Simulation summary

LaMn2GeSi in I4mm; SevenNet-0 (machine-learned potential); elastic constant C44: 42.04 GPa; Poisson's ratio (Hill average): 0.335; longitudinal speed of sound in a polycrystal: 4.638 km/s; transverse speed of sound in a polycrystal: 2.309 km/s; elastic Debye temperature: 296.1 K
Ta-W-Mo compound Ta₄WMo₅ in P4/mmm, neutral Ta vacancy (site 2 of 2), simulation box of 40 atoms; PBEsol; density of states within about 0.4 eV of the Fermi level: 0.671 states/eV per atom
Mg-Au-Ag compound Mg₃Au₂Ag₂ in R-3m, (0001) surface, 20.1 Å thick; LDA (remark: doubtful); density of states within about 0.2 eV of the Fermi level: 0.261 states/eV per atom
MgSbSe₃ in R-3; r²SCAN+D3(BJ); formation energy: -0.60 eV/atom
cubic gallium mononitride, Cr replacing Ga, with 12.5% chromium; DD-RSH-CAM (remark: doubtful: the cells may be in different spin or electronic states, so their differences needn't come from the stated change); calculated widest gap near the Fermi level: 2.545 eV; calculated gap between filled and empty levels: 0.000 eV; vs experiment: undoped GaN (zincblende, F-43m): band gap = 3.24 eV (300 K, direct)
cadmium hexafluorozirconate in Fm-3m, (0 0 1) surface, 8.4 Å thick; PBEsol; calculated smallest direct gap: 5.650 eV
magnesium cadmium copper silicide (MgCdCu₃Si) in P6₃mc; MACE-MPA-0 (machine-learned potential); bulk modulus: 96 GPa
Nb-Ru compound Nb₃Ru in P4/mmm; r²SCAN+SOC; density of states within about 0.4 eV of the Fermi level: 0.578 states/eV per atom
Pt5NiGeSi2 in Cm, neutral Pt vacancy (11-fold site), 27-atom cell; PBEsol; density of states within about 0.4 eV of the Fermi level: 0.274 states/eV per atom
diindium sulfide in P2₁/m; r2SCAN; elastic Debye temperature: 225.1 K
GaInS₂Se in Cm, Br replacing S (next to 1 Ga and 2 In), 1/12 substitution; PBEsol+D3(BJ) (remark: doubtful: it includes the strain energy of another functional's geometry); substitution energy: 1.17 eV
hafnium titanium tin sulfide (Hf₂TiSnS₈) in P3m1, neutral Sn-on-Hf antisite defect (site 2 of 2), simulation box of 36 atoms; LDA; calculated widest gap near the Fermi level: 0.252 eV; calculated gap between filled and empty levels: 0.252 eV
Sr-Mg-Al compound SrMg₆Al₂ in P4/mmm, neutral Al vacancy, 72-atom simulation cell, with respect to the elemental phases; HSE06 (remark: doubtful: it includes the strain energy of another functional's geometry); formation energy: 0.67 eV
barium strontium magnesium arsenide (BaSrMgAs₂) in Cmc2₁, (1 0 0) surface, 9.0 Å thick; r²SCAN+SOC (remark: doubtful: it includes the strain energy of another functional's geometry); surface energy: 0.88 J/m2
Ti3TaRu4 in P4/mmm, (110) surface, 4.3 Å film; r2SCAN (remark: doubtful); density of states within about 0.2 eV of the Fermi level: 0.629 states/eV per atom
LaRhGa4Si2 in P4/mmm; HISS; calculated band gap: 0.00 eV